First-principles data

At the HSE06 ΔSCF on r2SCAN+rVV10 geometries level, a C atom (bonded to F and 2 C, and to Al of the surface) of intact adsorbed hexafluorobutadiene on bare AlN(10-10) (coverage 1.08 per nm²) (remark: not checked against measurements; at best metastable, as a reacted form is lower) shows a core-level C 1s binding-energy shift relative to C bonded to 2 C and F in gaseous C$_4$F$_6$ of -2.82 eV.